DFT results

* Ta2NbCr3N6 (P31m): optB86b-vdW (remark: doubtful: it includes the strain energy of another functional's geometry) ΔE_mix vs. P3m1 NbCrN2 and P3m1 TaCrN2 -3.281 meV/atom